Calculations on Cu3AgO2 in R-3m with HSE06 (remark: doubtful: it includes the strain energy of another functional's geometry) yield an energy of mixing from Cu2O and Ag2O in the Pn-3m structure of -20.49 meV/atom.
With r2SCAN+D3(BJ), we obtain for a 2D form of SnSTe in P3m1 (5L) a calculated band gap of 0.00 eV.